Within PBEsol, Al6NAs5 (R3) is found to have an E_form of -0.5 eV per atom. Within r2SCAN, Rb3SiTe3 (C2/m) is found to have an E_form of -1.0 eV per atom. Within MS1, InScNa2Cl6 (R3) (R3 atomic arrangement with 50% mixed pairs) (remark: doubtful: it includes the strain energy of another functional's geometry) is found to have an E_form of -1.8 eV per atom. InB6N4P3 (Imm2) was studied in PET-OMat-S (machine-learned potential), where its E_form equals -0.2 eV per atom. Sn4Zr4CN (C2/m) was studied in r2SCAN, where its E_form equals 0.3 eV per atom. Within PET-OMat-S (machine-learned potential), TiNb4N5 (C2/m) is found to have an E_form of -1.1 eV per atom. Within SevenNet-l3i5 (machine-learned potential), In2Cu3 (Fddd) is found to have an E_form of 0.1 eV per atom. GaAlCoSc (Cmc2_1) was studied in r2SCAN, where its E_form equals -0.5 eV per atom. VGaSe4 (P-1) was studied in PET-OMat-S (machine-learned potential), where its E_form equals -0.4 eV per atom. Within HSE06, CuNi2Pd4Co (P4mm) (remark: doubtful: it includes the strain energy of another functional's geometry) is found to have an E_form of -0.2 eV per atom. Within SevenNet-0 (machine-learned potential), ScNbO4 (P-4m2) is found to have an E_form of -2.9 eV per atom. Within PET-MAD-S 1.6 (machine-learned potential), TiAgAl3 (P3m1) is found to have an E_form of -0.1 eV per atom.